## strontium calcium oxide (SrCa5O6) (C2/m), (131) facet
the study of adsorption in HSE06 (starting from r2SCAN's structures) results
F adsorption energy (HSE06): 1.00 eV

## calcium aluminum oxide (Ca6Al2O) (C2/m), (111) facet
the study of adsorption in HSE06 (starting from r2SCAN's structures) results
F adsorption energy (HSE06): -2.90 eV

## calcium hafnium oxide (Ca2HfO4) (Pbca), (001) facet
the study of adsorption in HSE06 (starting from r2SCAN's structures) results
F adsorption energy (HSE06): 0.61 eV